DFT results

- surface reaction MoO2(CH3)F* + H* ⟶ MoO2F* + CH4* on the Mo(110) slab: RPBE//rev-vdW-DF2 (remark: this method puts whole depositions too far uphill) reaction energy relative to isolated adsorbed species, without coadsorbate interactions -0.28 eV
- CuNi2Ti (space group Pmmn, orthorhombic), (110) top surface, in-plane current perpendicular to [001], single crystal, fully diffuse surfaces, setting with a < b: r2SCAN + a Boltzmann size-effect model (remark: not checked against measurements; its bulk resistivity comes from a calculation that missed its lab check) ρ_film (5 nm, 295 K) 20.2 uOhm cm, ρ_film (10 nm, 295 K) 15.9 uOhm cm, ρ_film (20 nm, 295 K) 13.7 uOhm cm
- otherwise hydrogen-terminated Ge(110) surface, band of the antisymmetric Si-H stretch of SiH3 bonded to Ge (2 modes per cell) at the reacting site after the step SiH4(g) → SiH3* + H* (at two bonded surface atoms (bare Ge and bare Ge)), A_cell = 1.4 nm²: r2SCAN+rVV10 (remark: the product may have lower forms) average length of the bonds undergoing the stretching vibration 1.483 Å, Cartesian spring constant between the bonded atoms along the internuclear axis 16.8 eV/Å²
- a-Si3N4 with an areal density of 4.3 per nm² for NH2 and 4.3 per nm² for NH, bis(ethylcyclopentadienyl)ruthenium adsorbed on a full inhibitor layer of benzoic acid (bound by PhCOOH + NH2* → C7H5O2* + NH3; 4.3 per nm²), less one molecule per cell,, 1.16 nm² periodic slab, gas held at 10 Pa: transition-state theory on optB88-vdW//r2SCAN+rVV10 (remark: not checked against measurements; one patch of a glass that a learned potential made; the slab has a lower form; with estimated vibrations) log10 θeq of the intact molecule at 250 °C, neglecting reactions -5.1